Calculated properties

Calculations on KAgNa$_2$Ti$_2$O$_6$ [C2] with PBEsol yield an average electron effective mass of 0.63 mₑ.

Calculations on the (001) facet of CaCl2-type calcium bromide (slab thickness = 4.3 Å) with PBEsol yield an EA of 2.59 eV.

Calculations on the (110) facet of L10 CoPt (slab thickness = 11.4 Å) with MEAM (force field) yield a surface energy per unit area of 2.38 J/m^2.

Calculations on a neutral germanium vacancy defect in GeSi$_2$C$_3$ [P3m1] (vs. pure elements, 24 atoms/cell) with LDA (remark: doubtful: it includes the strain energy of another functional's geometry) yield a defect formation energy of 6.60 eV.

Calculations on a phosphorus dopant on a carbon site in Ag$_2$Mg$_2$CO [R3m] (ε$_{biaxial}$ = -0.8%, strain plane (0001) in the ordered-cell basis, doping level 1/4) with r2SCAN (remark: doubtful: it includes the strain energy of another functional's geometry) yield a substitution energy of -2.12 eV.

With HSE06, we obtain for a nanosheet of Sb$_2$Te$_3$ (antimony(III) telluride) [R$\bar{3}$m] (2-layer slab) an EA of 4.26 eV.

With PBEsol, we obtain for the (10-10) surface of CsTlI2 [P-3m1] (4.5 Å film) a valence band maximum below the vacuum level of 5.44 eV.

Calculations on the (001) facet of PdNiGeSi [P2$_1$/m] (slab thickness = 6.0 Å) with r2SCAN+rVV10 yield a surface energy per unit area of 1.63 J/m^2.